Calculated properties

We ran rev-vdW-DF2//r²SCAN+rVV10 on the etch step (*O)3Si(OSi(CH3)3) + HF(g) + HF(g) → (*O)2SiF(OSi(CH3)3) + *OH + HF(g) (HF breaking the Si-O back bond, with a second HF as the proton's relay) on amorphous SiO2 with 2.1 OSiMe3 and 2.1 OH per nm² (at the Si that starts bonded to O at 1.60, O at 1.60, O at 1.66 and O at 1.66 Å, whose 1.66 Å bond breaks, 1.45 nm² cell) (remark: not checked against measurements; a better way to the gas may need less; one patch of a glass that a learned potential made; one site of one small amorphous model; the reference surface relaxed to a lower form) and found that its desorption energy E_des of the volatile product is 0.51 eV.
We ran DFT (r2SCAN) on an O atom (bonded to 3 Ga; 2.47 Å from the defect) at interstitial H (charge -1; as H on metal; nearest metals Ga at 1.5 Å, Ga at 2.3 Å, Ga at 2.9 Å, Ga at 3.3 Å and In at 3.4 Å) in non-crystalline In-Ga oxide of metal composition In:Ga = 1:5 (remark: such values missed their lab check; a learned potential made the glass; usually not the lowest form at this charge) and found that its ¹⁷O QCC (C_Q) is 5.54 MHz and its electric-field-gradient (EFG) asymmetry η is 0.65.
We ran binary-encounter-Bethe (BEB) theory on G0W0 levels//ωB97X-D3(BJ) on gaseous HfCl4(CO) (name: carbonyltetrachlorohafnium) (remark: not checked against measurements) and found that its total electron-impact ionization cross section at 100 eV is 19.3 Å², its total electron-impact ionization cross section at 200 eV is 15.2 Å², its total electron-impact ionization cross section at 500 eV is 8.84 Å² and its total electron-impact ionization cross section at 1000 eV is 5.34 Å².
We ran DFT (PBEsol) on a 2-atom Zn cluster on monolayer 1T-PtSe2 (unreacted with the surface) (remark: the same calculation in r2SCAN+rVV10 missed its lab check) and found that its energy of the heaped or upright form relative to the flat-lying form is 0.31 eV.
When an ordered monolayer of the alcohol C8H18O (R-OH → RO* + H*, R = octyl, H* on a surface anion) on adsorbate-free rutile-type SnO2(110) (3.11 molecules/nm², 2 per cell) is calculated with rev-vdW-DF2 (remark: not checked against measurements; sensitive to the slab's thickness), the grafting energy per molecule from the vapour onto the ungrafted surface (favourable when negative) is -2.26 eV and the grafting energy per unit area from the vapour onto the ungrafted surface (negative = favourable) is -7.0 eV/nm².
We ran PBEsol on HSE06 geometries on the Fe_Ga–S_N center in wurtzite GaN (charge 0, spin 2, about Cs symmetry, nucleus: Ga with 4 N at 1.91 to 1.97 Å, 3.23 Å from the atom with the most spin, mean of 2 alike) and found that its ⁶⁹Ga quadrupolar coupling constant C_Q is -9.44 MHz and its ∫(ρ↑ − ρ↓) dV over the atom's Voronoi cell is 0.011 electrons.
We ran r²SCAN+rVV10 on XeF2/Si(111):Cl, with each top-layer Si bonded to a single Cl (molecularly adsorbed at 0.87 per nm²) (remark: at best metastable, as a reacted form is lower in r2SCAN+rVV10) and found that its E_def,surf is 0.00 eV, its energy cost of distorting the adsorbate from its free geometry to its adsorbed geometry is 0.00 eV, its adsorbate-slab interaction energy, excluding deformation energies is -0.22 eV, its non-local van der Waals contribution to the adsorption energy is -0.15 eV, its change in zero-point energy upon adsorption is 0.01 eV and its highest normal-mode wavenumber of the adsorbate in the harmonic approximation is 540 cm⁻¹.
When the reaction SiH3N(CH3)2* → N(CH3)2* + SiH3* on Co/Si-terminated CoSi(100) precovered with 0.6 iPr-dad per nm² (1.56 nm² cell, iPr-dad: 1,4-diisopropyl-1,4-diazabutadiene) is calculated with harmonic transition-state theory on RPBE//rev-vdW-DF2 (remark: only an estimate, as no saddle converged; may be too fast, as any rise to the separated fragments isn't counted), the log10(reaction probability per collision from the gas) at 300 °C, site blocking by the layer ignored is -7.1.